Crystal, Case, Functional, Remark, Number of free holes per dopant
"2H-MoSe₂:Ti (P63/mmc, [Ti] = 6.7×10²⁰ cm⁻³, 4.17% of Mo sites)", "layered bulk, periodic dopants (q = 0), undoped r2SCAN+rVV10 cell, w/o SOC", r²SCAN on r²SCAN+rVV10 geometries, not checked against measurements; one dopant per cell can't show mixed charge states, 2